formula  symmetry  system  method  remark  minimum Pt–Se interatomic distance in charge state +1 [angstrom]  magnitude of the Pt displacement from its lattice site for defect charge +1 [angstrom]
MgZn3Se4  P-43m  Pt on Zn's site, an ordered alloy  r²SCAN  this charge state isn't settled  2.49  0.01